Computed values

Calculations on a Ga atom (bonded to 4 O; 2.68 Å from the defect) at interstitial H (charge -1; as H on metal; nearest metals In at 1.8 Å, Ga at 2.7 Å, Zn at 2.8 Å, Ga at 3.1 Å and In at 3.3 Å) in InGaZnO₄ (amorphous, low density, 4.75 g/cm³) with HSE06 on r2SCAN geometries (remark: such values missed their lab check; a learned potential made the glass; usually not the lowest form at this charge) yield a ⁷¹Ga QCC (C_Q) of -14.9 MHz.